Y$_{3}$VPd$_{12}$ (#229), (1 1 1) surface plane / r2SCAN / electron work function 4.17 eV
La$_{2}$SbTe$_{2}$ (#72), (1 3 0) surface plane / r²SCAN+rVV10 / electron work function 3.88 eV
Fe$_{2}$Pd$_{3}$CuAl$_{6}$ (#164), (0001) surface plane / PBEsol / electron work function 4.21 eV
MoRu$_{3}$ (#194), (20$\bar{2}$1) surface plane / r2SCAN / electron work function 4.79 eV
Ni$_{4}$Pd (#166), (01$\bar{1}$8) surface plane / r²SCAN+rVV10 / electron work function 4.81 eV
Fe8Si (R-3), (10-11) surface / r2SCAN / electron work function 4.34 eV
NiAs-type chromium monotelluride, (10$\bar{1}$0) surface plane / r2SCAN / electron work function 4.70 eV
CrRu$_{4}$Ga$_{3}$ (#139), (0 0 1) surface plane / r2SCAN / electron work function 4.49 eV
SmGdCrNiSi$_{4}$ (#59), (1 1 2) surface plane / r2SCAN / electron work function 3.80 eV
Tb$_{3}$SnB (#221), (2 1 0) surface plane / r2SCAN / electron work function 3.18 eV
SrNi$_{5}$P$_{3}$ (#63), (1 3 0) surface plane, spin-restricted / r2SCAN / electron work function 3.88 eV
InGaSnGe$_{2}$Te (#51), (1 1 1) surface plane / r²SCAN+rVV10 / electron work function 4.35 eV